At the r²SCAN+rVV10//rev-vdW-DF2 level, the reaction HCOOH* → CHOH* + O* on Ru(0001) precovered with 1.3 hfac per nm² (1.59 nm² cell, hfac: hexafluoroacetylacetonate) (remark: the same calculation in rev-vdW-DF2 missed its lab check on clean surfaces' barriers; an adsorbed state may be short-lived) shows an activation barrier from the adsorbed reactant of 1.06 eV.